We ran r2SCAN, intrinsic part, bands filled at 300 K on Ni3Sb2Te2 [Cm] and found that its r2SCAN spin Hall conductivity with spin polarization parallel to the spin current is 225 ħ/e S/cm and its spin Hall conductivity (r2SCAN) is 171 ħ/e S/cm.
We ran r2SCAN, intrinsic part, bands filled at 300 K on MAX-phase GaV2C and found that its r2SCAN spin Hall conductivity with spin polarization parallel to the spin current is 27 ħ/e S/cm and its spin Hall conductivity (r2SCAN) is -115 ħ/e S/cm.
When AuGeTe [Pmn21] is calculated with r2SCAN, intrinsic part, bands filled at 300 K, the r2SCAN spin Hall conductivity with spin polarization parallel to the spin current is 155 ħ/e S/cm and the spin Hall conductivity (r2SCAN) is 95 ħ/e S/cm.
We ran r2SCAN, intrinsic part, bands filled at 300 K on Ir5MgSc6 [Immm] and found that its r2SCAN spin Hall conductivity with spin polarization parallel to the spin current is 84 ħ/e S/cm and its spin Hall conductivity (r2SCAN) is 69 ħ/e S/cm.
We ran r2SCAN, intrinsic part, bands filled at 300 K on monoclinic barium bismuth oxide [C2/m] and found that its r2SCAN spin Hall conductivity with spin polarization parallel to the spin current is 1 ħ/e S/cm and its spin Hall conductivity (r2SCAN) is -3 ħ/e S/cm.
We ran r2SCAN, intrinsic part, bands filled at 300 K on In2HgTe2 [P21/m] and found that its r2SCAN spin Hall conductivity with spin polarization parallel to the spin current is 86 ħ/e S/cm and its spin Hall conductivity (r2SCAN) is 83 ħ/e S/cm.
We ran r2SCAN, intrinsic part, bands filled at 300 K on RuLuGe [Pnma] and found that its r2SCAN spin Hall conductivity with spin polarization parallel to the spin current is 108 ħ/e S/cm and its spin Hall conductivity (r2SCAN) is 68 ħ/e S/cm.
When Au4Pd [C2/m] is calculated with r2SCAN, intrinsic part, bands filled at 300 K, the r2SCAN spin Hall conductivity with spin polarization parallel to the spin current is 51 ħ/e S/cm and the spin Hall conductivity (r2SCAN) is 433 ħ/e S/cm.